First-principles data

- α-Al2O3 [R-3c], C on Al's site next to Zn on Al's site, charge -1, spin 1/2, about C1 symmetry, nucleus: Al with 6 O at 1.75 to 2.12 Å, 3.09 Å from the atom with the most spin: HSE06 hybrid DFT (remark: the isotropic part lacks core polarization) isotropic component of the aluminum-27 hyperfine interaction 16.7 MHz, ²⁷Al anisotropic hyperfine constant b (A∥ = a + 2b) 1.53 MHz
- wurtzite AlN [P63mc], Mg on Al's site next to Mg on Al's site, charge 0, spin 1, about Cs symmetry, nucleus: Al with 4 N at 1.86 to 1.90 Å, 1.87 Å from the atom with the most spin, mean of 2 alike: PBEsol on HSE06 geometries (remark: the isotropic part lacks core polarization) isotropic component of the aluminum-27 hyperfine interaction -9.79 MHz, ²⁷Al anisotropic hyperfine constant b (A∥ = a + 2b) 0.29 MHz
- alpha-quartz GeO2 [P3121], Al on Ge's site next to Hf on Ge's site, charge 0, spin 1/2, about C1 symmetry, nucleus: Al with 4 O at 1.71 to 1.81 Å, part of the defect, 1.81 Å from the atom with the most spin: PBEsol on HSE06 geometries (remark: HSE06, which gave the structure, may spread the hole too far; the isotropic part lacks core polarization) isotropic component of the aluminum-27 hyperfine interaction -26.2 MHz, ²⁷Al anisotropic hyperfine constant b (A∥ = a + 2b) 0.45 MHz
- bixbyite In2O3, Zn–Al complex (Zn_In–Al_In), charge 0, spin 1/2, on the In site with 6 O at a mean 2.18 Å and the In site with 6 O at a mean 2.19 Å, about C1 symmetry, nucleus: Al with 6 O at 1.91 to 2.02 Å, part of the defect, 1.99 Å from the atom with the most spin: DD-PBE0 on HSE06 geometries (remark: a lower, rearranged state exists; the isotropic part lacks core polarization) isotropic component of the aluminum-27 hyperfine interaction -19.2 MHz, ²⁷Al anisotropic hyperfine constant b (A∥ = a + 2b) 0.87 MHz
- HfZrO4 [Pc, #7], C–Al complex (C_O–Al_Hf), polar orthorhombic phase, Hf and Zr in alternate (001) planes, charge 0, spin 1/2, on the O site with 2 Hf and 1 Zr at a mean 2.11 Å, about C1 symmetry, nucleus: Al with 3 O at 1.77 to 1.85 Å and 1 C at 1.93 Å, part of the defect, 1.93 Å from the atom with the most spin: PBEsol on HSE06 geometries (remark: the isotropic part lacks core polarization) isotropic component of the aluminum-27 hyperfine interaction -42.3 MHz, ²⁷Al anisotropic hyperfine constant b (A∥ = a + 2b) 1.70 MHz
- antiferrodistortive SrTiO3, vacancy–Al complex (V_O–Al_Ti), charge +2, spin 1/2, on the O site with 4 Sr and 2 Ti at a mean 2.49 Å, about C1 symmetry, nucleus: Al with 5 O at 1.78 to 1.85 Å, part of the defect, 1.84 Å from the atom with the most spin: r²SCAN on HSE06 geometries (remark: some of the distortion may be the host's own; the isotropic part lacks core polarization) isotropic component of the aluminum-27 hyperfine interaction -27.2 MHz, ²⁷Al anisotropic hyperfine constant b (A∥ = a + 2b) -0.74 MHz